Simulation summary

Calculations on monoclinic Sr2LaI7 (P21/m) with r²SCAN+rVV10 yield a ΔEf of -1.81 eV atom⁻¹. With r²SCAN+rVV10, we obtain for Ce(HPO3)2 (P-3m1) a ΔEf of -2.27 eV atom⁻¹. With r²SCAN, we obtain for orthorhombic HfFeSi2 (Immm) a ΔEf of -0.58 eV atom⁻¹. With r²SCAN, we obtain for tetragonal Sb2O3 (P41212) a ΔEf of -1.36 eV atom⁻¹. Experimentally, Sb4O6 (solid I) has a formation enthalpy of -1417.1 kJ/mol (298 K).